DFT results

Within r2SCAN+rVV10, Rb2Bi2TiS6 (P-31m, trigonal) is found to have a volume of 27.5 Å³ per atom.
Within r2SCAN+rVV10, BaSiP2 (C2/c, monoclinic) is found to have a formation energy per atom of -0.84 eV/atom.